At the HSE06 level, CsKRbIrH6 (space group F-43m, no. 216) shows a computed band gap E_g of 4.37 eV.
According to r2SCAN, Ba4GeS5 (space group I4) has a computed minimum direct band gap of 2.651 eV.
According to PBEsol, MgGaTlSe2Te2 (space group C2, no. 5) has a lowest optical-branch frequency at the BZ center (negative for an imaginary mode) of 47.35 1/cm.
According to SevenNet-0 (machine-learned potential), Y2Ni2Te (space group P-6m2, no. 187) has a ΔH_f of -0.82 eV atom⁻¹.
According to HSE06, RuCu3Al4 (space group Cmmm, no. 65) has a density of states within about 0.2 eV of the Fermi energy of 0.249 states/eV per atom.
At the r2SCAN level, karelianite (V2O3) (+2.4% uniaxial strain along [0001], other dimensions held) shows a lowest optical-branch frequency at the BZ center (negative for an imaginary mode) of 185.2 1/cm.
According to r2SCAN, LaAlS2 (space group Pmn21) has an electron effective mass m* of 1.60 m₀.
According to PET-OMat-S (machine-learned potential), Pb4CGe3 (space group P-4m2, no. 115) has a G_VRH of 18.82 GPa, an isotropic Young's modulus in the Voigt–Reuss–Hill (VRH) scheme of 49.43 GPa, an elastic stiffness c11 of 68.26 GPa, an elastic stiffness c12 of 29.17 GPa, an elastic stiffness c13 of 35.71 GPa and an elastic stiffness c33 of 59.56 GPa.